First-principles data

Sc3TiN4 (Cmmm), neutral N self-interstitial (N_i), 32-atom cell, from the pure elements by DFT-HSE06 (remark: doubtful: it includes the strain energy of another functional's geometry) -> formation energy 3.36 eV
KThCuS3 (Cmcm), neutral Th vacancy defect (Vac_Th), 36-atom cell, from the pure elements by DFT-r2SCAN -> formation energy 10.26 eV
Ba2CuGa3Ge4 (P-4m2), neutral Ge self-interstitial (Ge_i), 30-atom cell, from the pure elements by DFT-PBEsol -> formation energy 1.64 eV
BaRuPtO6 (P312), neutral Cu interstitial, 27-atom cell, from the pure elements by SevenNet-l3i5 (machine-learned potential) (remark: doubtful) -> formation energy 0.02 eV